First-principles data

According to r2SCAN+rVV10, La2GeI2 in No. 164 (remark: without LO-TO splitting) has an ω_max(Γ) of 181 1/cm.
At the r2SCAN level, SrZn2WN4 in No. 121 shows an average vibrational frequency of the strontium atoms of 144 1/cm, an average vibrational frequency of the zinc atoms of 161 1/cm, an average vibrational frequency of the tungsten atoms of 195 1/cm and an average vibrational frequency of the nitrogen atoms of 509 1/cm.
At the r2SCAN level, VFe in No. 221 shows a V RMS displacement per axis at 298 K of 0.064 Å and a Fe RMS displacement per axis at 298 K of 0.070 Å.
According to r2SCAN+rVV10, Ca3AlSb3 in No. 62 (T = 300 K) has a 50% quantile of the κL-weighted phonon frequency distribution of 43 1/cm and a 90% quantile of the κL-weighted phonon frequency distribution of 89 1/cm.
According to HSE06 + SOC, p-type transport in ordered Mg0.5Zn0.5O in No. 166 has a thermoelectric power at 900 K and a carrier density of 1e+18 cm⁻³ of 908 μV/K, a thermoelectric power at 900 K and a carrier density of 1e+19 cm⁻³ of 710 μV/K, a thermoelectric power at 900 K and a carrier density of 1e+20 cm⁻³ of 512 μV/K and a thermoelectric power at 900 K and a carrier density of 1e+21 cm⁻³ of 317 μV/K.
At the HSE06 + SOC level, holes in Mg3Al14O24 in Cm (remark: The holes are so heavy that they may hop rather than move in bands, which the calculation assumes) shows a thermoelectric power at 600 K and a carrier density of 1e+18 cm⁻³ of 745 μV/K, a thermoelectric power at 600 K and a carrier density of 1e+19 cm⁻³ of 546 μV/K, a thermoelectric power at 600 K and a carrier density of 1e+20 cm⁻³ of 347 μV/K and a thermoelectric power at 600 K and a carrier density of 1e+21 cm⁻³ of 137 μV/K.
According to r2SCAN + SOC, conduction electrons in Ag2BeSnS4 in No. 121 (remark: The undoped crystal's own electrons and holes change the coefficient by 10 μV/K or more up to 10¹⁸ per cm³ at 900 K, and the second set's often at heavier doping and lower temperature too. Those values hang on the gap, and on giving electrons and holes the same relaxation time. r2SCAN usually makes a gap too narrow. HSE06 gives these bands a gap of 1.45 eV) has a thermoelectric power at 300 K and a carrier density of 1e+18 cm⁻³ of -300 μV/K, a thermoelectric power at 300 K and a carrier density of 1e+19 cm⁻³ of -128 μV/K and a thermoelectric power at 300 K and a carrier density of 1e+20 cm⁻³ of -41 μV/K.
At the r2SCAN+U level, LaCrIrO6 in No. 163 shows an average vibrational frequency of the lanthanum atoms of 107 1/cm, an average vibrational frequency of the chromium atoms of 302 1/cm, an average vibrational frequency of the iridium atoms of 196 1/cm and an average vibrational frequency of the oxygen atoms of 430 1/cm.
According to r2SCAN, CaGaO(BO3) in No. 37 has a wavenumber ν̃ of the most intense IR line of 1236 1/cm, an integrated intensity of the strongest infrared absorption band of 1094 km/mol, an infrared intensity sum of 4680 km/mol and a highest polar LO phonon frequency of 1369 1/cm.
At the HSE06 + SOC level, conduction electrons in CaBiCuS3 in No. 11 shows a maximum power factor divided by relaxation time at 300 K of 6.4 ×10¹⁰ W/(m K² s), a maximum power factor divided by relaxation time at 600 K of 12 ×10¹⁰ W/(m K² s) and a maximum power factor divided by relaxation time at 900 K of 15 ×10¹⁰ W/(m K² s).
According to r2SCAN, YCoB2 in Pnma (at 600 K) has a cutoff frequency for 50% of the phonon heat transport in 100 nm grains of 114 1/cm and a cutoff frequency for 90% of the phonon heat transport in 100 nm grains of 174 1/cm.
At the r2SCAN and HSE06 level, gadolinium calcium oxyborate in No. 8 shows a highest polar LO phonon frequency of 1363 1/cm.
At the r2SCAN level, the Ta 4f core level of CuTa2O6 in P42/mnm (reference: tantalum, in space group 229) shows a core-electron binding energy (CEBE) measured from the VB top of 24.46 eV, a ΔBE of 2.86 eV, an initial-state BE shift of 1.32 eV and a core-level shift due to final-state effects of 1.55 eV.
According to r2SCAN, Sr6TiIr2O12 in No. 12 (remark: has imaginary modes; without LO-TO splitting) has an ω_max(Γ) of 827 1/cm.
At the r2SCAN level, Ti3VC4 in No. 65 shows an average linear thermal expansion coefficient at 300 K of 6.8 ×10⁻⁶ K⁻¹, an average linear CTE (300–1000 K) of 8.4 ×10⁻⁶ K⁻¹, a coefficient of thermal expansion at 300 K in the full quasiharmonic approximation of 7.0 ×10⁻⁶ K⁻¹, an electronic contribution to the thermal expansion coefficient of 0.1 ×10⁻⁶ K⁻¹, a Grüneisen parameter γ at 300 K of 1.87 and a rate of pressure rise with temperature at constant volume at 300 K of 5.5 MPa/K.
At the r2SCAN level, ZnScRhO4 in Imma shows a highest polar LO phonon frequency of 660 1/cm.